Simulation summary

SCAN run on Ga₃Al₃As₄Sb₂ (Cm) (remark: doubtful: it includes the strain energy of another functional's geometry) finished: enthalpy of mixing ΔH_mix from the Imm2 end members Ga₃As₂Sb and Al₃As₂Sb = 3.240 meV per atom